Computed values

## gas-phase dissociative electron attachment e⁻ + S(NMe2)2 → S(NMe2) + NMe2⁻
CCSD(T)//ωB97X-D3(BJ) results
remark: not checked against measurements
thermodynamic threshold energy at 0 K: 1.60 eV